Calculated properties

At the PBEsol level, GeScGaTe4 in I-4 (remark: doubtful: the cell and its end members may not have kept one structure) shows a formation energy referenced to the I-4 phases of GeSc2Te4 and GeGa2Te4 of 10.30 meV/atom. At the HSE06 level, the (110) surface of Nb2TiCN2 in I4/mmm (6.5 Å thick film) shows a work function Φ of 2.84 eV. According to r2SCAN, the neutral point defect Pd(Y) in Pd6Y2B in Fm-3m (36 atoms/cell) has a density of electronic states g(E) within roughly 0.4 eV on either side of the Fermi level of 0.386 states/eV per atom. According to PBEsol, the neutral point defect H(i) in In3Ni3Mg2 in P63/mcm (32 atoms/cell) has a density of electronic states g(E) within roughly 0.4 eV on either side of the Fermi level of 0.344 states/eV per atom. At the r2SCAN level, Al8CuRh2 in C2/m shows a density of electronic states g(E) within roughly 0.4 eV on either side of the Fermi level of 0.279 states/eV per atom. According to PBEsol+DMFT, the point defect Se(P) (site 2 of 2) in Fe2LiNaP2 in P4mm (on 1 of 8 sublattice sites) has a maximum long-time d-shell magnetic moment in the paramagnetic phase of 0.260 μ_B and a largest instantaneous d-shell magnetic moment of 1.734 μ_B. At the WC level, Zn6Ag5CuSr6 in P-62m (remark: doubtful: it includes the strain energy of another functional's geometry) shows a formation energy referenced to the P-62m phases of SrAgZn and SrCuZn of -4.453 meV/atom. At the optB88-vdW level, Mo substituting for V in VNi2Si3 in P-4m2 (1 in 4) shows a density of electronic states g(E) within roughly 0.4 eV on either side of the Fermi level of 0.637 states/eV per atom. At the HSE06+D3 level, a sheet of SrTl2O2 in R-3m (3 layers) shows an ionization potential of 5.39 eV. According to HISS, the point defect Pd(Lu) in M'-lutetium orthotantalate in P2/c (on 1 of 4 sublattice sites) has a theoretical energy gap between occupied and unoccupied states of 2.413 eV, a net spin magnetic moment per cell of 1 μ_B and a largest on-site spin moment of 0.633 μ_B. According to SOGGA, a (001) surface slab of Ni2Co5 (~11 Å thick ({210} of the parent cubic lattice), outermost Co replaced by Ru) has a density of electronic states g(E) within roughly 0.2 eV on either side of the Fermi level of 1.164 states/eV per atom, a spin polarization near the Fermi level of -32.68 % and a largest on-site spin moment of 1.689 μ_B. According to r2SCAN, a neutral Al vacancy in Pd9Al2Bi in P4/mmm (48-atom cell) has a density of electronic states g(E) within roughly 0.4 eV on either side of the Fermi level of 0.572 states/eV per atom. At the v2-sregTM level, the (11-20) surface of AlNdH6 in R-3m (6.3 Å thick film) shows a total magnetic moment per atom of 0.38 μB per atom. According to r2SCAN, a two-dimensional (2D) nanosheet of Ta2NiSe6 has a density of electronic states g(E) within roughly 0.4 eV on either side of the Fermi level of 0.181 states/eV per atom. According to HSE06, the (010) surface of MgSc5N6 in C2/m (4.7 Å film) (remark: doubtful: it includes the strain energy of another functional's geometry) has a specific surface energy of 3.26 J/m2. According to HLE16, the (100) surface of Pb3Sn2S5 in C2/m (10.6 Å film) has an ionization potential of 6.06 eV. According to HISS, Sc4B7C in Cmmm (close pair) (remark: doubtful: it includes the strain energy of another functional's geometry) has an E(pair) − E(isolated defects) of 0.785 eV. According to optPBE-vdW, HgAgCuSiS4 in Pc (remark: doubtful: it includes the strain energy of another functional's geometry) has a formation energy referenced to the Pmn21 phases of Cu2HgSiS4 and Ag2HgSiS4 of 2.677 meV/atom. At the mBEEF level, Sc2NO in R-3m shows a density of electronic states g(E) within roughly 0.4 eV on either side of the Fermi level of 0.259 states/eV per atom. According to HSE06, Sb substituting for Hf in SrHfO3 in R-3c (1 in 6) has a theoretical maximum gap around the Fermi energy of 3.495 eV, a theoretical energy gap between occupied and unoccupied states of 1.202 eV, a net spin magnetic moment per cell of 1 μ_B and a largest on-site spin moment of 0.231 μ_B. In the lab, undoped SrHfO3 (cubic perovskite, Pm-3m) shows a band gap of 6.1 eV. According to TM, the (010) surface of RuSbAs in P21/c (16.1 Å thick film) (remark: doubtful: the gap is so narrow that the bands may be crossed or inverted) has a theoretical minimum direct band gap of 0.178 eV. At the optB88-vdW level, Cd substituting for In (site 1 of 2) in InAlP2 in Aem2 (1 in 8) (remark: doubtful: it includes the strain energy of another functional's geometry) shows a substitutional energy of 0.97 eV. According to r2SCAN+D3(BJ)-ATM, YHOSe in P21/m has a me* of 1.44 m₀. According to PBEsol+DMFT, MnNi3Zn2 in P-3m1 has a maximum long-time d-shell magnetic moment in the paramagnetic phase of 3.453 μ_B and a largest instantaneous d-shell magnetic moment of 3.611 μ_B. According to LDA, HfS2Cl2 in C2/m has a theoretical band gap of 1.41 eV. At the PET-OMat-S+D3(BJ) (machine-learned potential) level, a two-dimensional (2D) nanosheet of Ga2TeSe in P3m1 (3L) shows an energy of cleavage of 0.31 J/m2. At the r2SCAN level, the (11-20) surface of CuAcTeO6 in P312 (7.8 Å thick film) shows a total magnetic moment per atom of 0.07 μB per atom. According to rMS-RPBEl, a neutral Cu interstitial in CaRuO4 in I41 (24-atom cell) has a theoretical energy gap between occupied and unoccupied states of 0.171 eV. According to TM, the (101) surface of AlGaSrS4 in P4/nbm (9.2 Å thick film) has a theoretical band gap of 2.72 eV. At the PET-OMat-S (machine-learned potential) level, the neutral point defect Ta(Co) (next to 8 Co, 2 Nb, 1 Ta and 1 W) in Co9WNbTa in Amm2 (supercell size: 24 atoms, reference: pure elements) shows an E_f of 1.27 eV. According to HSE06, the (11-20) surface of Ni2PdSi4 in R-3m (9.1 Å thick film) (remark: doubtful: it includes the strain energy of another functional's geometry) has a specific surface energy of 1.52 J/m2. At the PBEsol level, the point defect Zn(Al) (next to 4 P) in Al3InP3Sb in R3m (on 1 of 12 sublattice sites) (remark: doubtful: the moment doesn't fit the electron count, so bands are partly filled on this k-mesh) shows a net spin magnetic moment per cell of 0.548 μ_B and a largest on-site spin moment of 0.054 μ_B.